Simulation summary

crystal  space group  system  functional  remark  result
(0001)-oriented β-Si₃N₄ with 6.0 NH₂ and 6.0 NH surface species per nm²  -  band of the Si-N stretch of NH2 bonded to Si (mixed with the motion of the slab's own bonds; one mode per cell) at the reacting site after the step N-H* + SiMe2(NMe2)2 → N-SiMe(NMe2)2* + CH4, lateral cell size 1.5 nm²  rev-vdW-DF2  the product may have lower forms  mean length of the bonds involved in the stretch 1.736 Å
hydroxylated monoclinic ZrO2(-111), with 2.3 terminal OH, 2.3 bridging OH and 2.3 H2O per nm²  -  etch step *Zr + *OH + HBr(g) → *Zr-Br + H2O(g) (HBr turning OH into H2O), 1.33 nm² cell  r2SCAN+rVV10  -  change in outward dipole moment per cell after the reaction step and removal of any gaseous product, relative to the surface before the step -0.22 e Å
gallium zinc oxide (amorphous, 1 Ga per 5 Zn)  -  O atom (bonded to 1 Ga and 3 Zn; 3.68 Å from the defect) at interstitial H (charge +1; as a hydroxyl; nearest metals Zn at 2.4 Å, Zn at 2.4 Å, Zn at 2.6 Å, Zn at 2.8 Å and Zn at 2.8 Å)  LAK on r2SCAN geometries  such values missed their lab check; a learned potential made the glass; includes a lasting rearrangement of the glass  C_Q (e²qQ/h) of ¹⁷O 3.00 MHz
SiClF adsorbed on Si-terminated IrSi(011) (axes b < a < c)  -  -  optB88-vdW//rev-vdW-DF2  the same calculation in rev-vdW-DF2 missed its lab check  formation energy referenced to gas-phase HF, SiH₄, HCl and H₂ -3.58 eV
dissociation of adsorbed cyclo[CH(CH₃)CH₂CH₂CH₂CH₂CH₂] into cyclo[C(CH₃)CH₂CH₂CH₂CH₂CH₂]* and H* on Mo(110)  -  -  rev-vdW-DF2  this method missed its lab check  Ea from the adsorbed reactant 0.92 eV; Ea,app (from the gas-phase reactant) 0.17 eV
zincblende aluminium phosphide  F-43m, cubic  Al-site Zr (Zr_Al), defect charge +1, conc. 1E20 cm-3, temp. 300 K, relaxation-time approx., w/o free-carrier scattering  HSE06 (partly with r2SCAN force constants) + T-matrix and Boltzmann transport  the same calculation in r2SCAN missed its lab check on dopants that give free carriers; the defect's scattering is probably a little low; from a small supercell, whose images affect the defect strongly  50% accumulation frequency of the lattice thermal conductivity 3.6 THz; mean free path below which phonons carry 50% of the heat 83 nm
ZrCp(NMe2)3 adsorbed on hydroxylated α-Al2O3(0001), with 15.3 bridging OH per nm²  -  coverage 0.73 per nm², intact  r2SCAN+rVV10  -  O-H(surf)···N hydrogen bond length (shortest, H···N) 2.23 Å; largest change in Zr-C bond length on adsorption -0.053 Å; largest change in Zr-N bond length on adsorption 0.046 Å; largest change in C-N bond length on adsorption 0.014 Å
a-SiO₂ with a surface OH coverage of 4.1 per nm²  -  HfCl4 adsorbed, lateral cell area: 1.45 nm²  transition-state theory on ωB97M-V//r2SCAN+rVV10  not checked against measurements; one patch of a glass that a learned potential made; the slab has a lower form  Arrhenius parameter Ea of molecular desorption at 250 °C 1.33 eV; log10 of the rate coefficient for molecular desorption in s⁻¹ at 150 °C 1.6; log10 of the rate coefficient for molecular desorption in s⁻¹ at 250 °C 4.6; log10 of the rate coefficient for molecular desorption in s⁻¹ at 350 °C 6.7; log10 of the rate coefficient for molecular desorption in s⁻¹ at 450 °C 8.1
HfO2/SiO2 on Si(001) (model 2)  -  O atom (bonded to 2 Si at 1.64 to 1.65 Å with an angle of 149°; 1.7 Å from the defect's centre; at the Si/SiO2 interface at the channel's upper face) at a Si dangling bond (backed by two Si and one O) (charge 0; spin moment 1 μB; 0.6 Å into the Si from the Si/SiO2 interface at the channel's upper face) in a stack  HSE06  one small model of the interface  IAO partial charge on O in the ground state -0.89 e
chlorinated monoclinic HfO₂(-111) surface at a Cl coverage of 9.2 nm⁻²  -  reaction Hf* + Cl* + HI(g) → HfI* + HCl(g) at a top Hf atom (originally bonded to 4 O and 3 Cl), lateral cell area of 1.31 nm²  HSE06-D3(BJ)//r2SCAN+rVV10  not checked against measurements; includes the strain of a crowded layer; may include a rearrangement of the surface  reaction energy of the ligand's uptake 0.12 eV
the gas-phase dissociative electron attachment e⁻ + GeCp(OH) → GeCp⁻ (rearranged) + OH  -  -  CCSD(T)//ωB97X-D3(BJ)  not checked against measurements  thermodynamic threshold (T = 0 K) 3.69 eV
gallium(III) nitride  -  Al–N complex (Al_Ga–Nᵢ), charge +1, spin 1, about Cs symmetry, nucleus: Al with 4 N at 1.85 to 1.90 Å, part of the defect, 2.69 Å from the atom with the most spin  r2SCAN on HSE06 geometries  the isotropic part lacks core polarization  ²⁷Al isotropic hyperfine coupling constant 28.2 MHz; axial part b of the aluminum-27 hyperfine interaction (A∥ = A_iso + 2b) 4.10 MHz
bare tungsten(110)  -  reaction Mo(C6H6)2 → C12H11Mo* + H* (by C-H scission) at a full inhibitor layer of butanethiol (bound by BuSH → C4H9* + S* + ½ H2; 2.7 per nm²), less one molecule per cell,, 1.48 nm² surface unit cell, gas-phase pressure of 10 Pa  transition-state theory on r2SCAN+rVV10  not checked against measurements; a by-product's leaving isn't counted; a higher saddle may lie on the way; a spectator ligand has slipped on or left its metal; a structure isn't fully relaxed; an unconfirmed saddle; assumes that the H is carried off; other bonds change too; the inhibitors move aside, over an unknown barrier; with estimated vibrations  log₁₀ of the net reaction rate per surface site (s⁻¹) at 150 °C, side reactions ignored 4.2; log₁₀ of the net reaction rate per surface site (s⁻¹) at 250 °C, side reactions ignored 4.2; log₁₀ of the net reaction rate per surface site (s⁻¹) at 350 °C, side reactions ignored 4.1
silicon-doped HfO₂ in the polar Pca2_1 phase, Si on 6.25% of cation sites  -  (111) epitaxial film, biaxial strain of 0%, alloy modelled by one Hf₃₀Si₂O₆₄ SQS, spatially uniform switching where the spacer layers turn polar and the polar layers turn into spacers  r²SCAN  not checked against measurements  energy difference between the reversed and initial states at fixed dopant positions 0.0 meV per formula unit; spontaneous polarization Ps (half the switched charge along c) 37.7 μC/cm²
gas-phase dissociation AlCl(NMe2)2 → AlCl(NMe2) + NMe2  -  -  r2SCAN-D4//ωB97X-D3(BJ)  not checked against measurements  energy required to break the bond at T = 0 K 3.56 eV
shorted capacitor of polar (Pca21) Hf0.5Zr0.5O2 (001) on Ti-ended TiN(111) and under W(110)  -  8 cation planes thick, ordered alloy, rock-salt TiN and bcc W strained to fit the film, abrupt single-domain model, polarization counted from cubic fluorite  TASK on r2SCAN+rVV10 geometries  not checked against measurements; such voltages were far off in lab checks, mostly with the wrong sign  Vbi at D = 0 (top electron barrier minus bottom) 0.95 V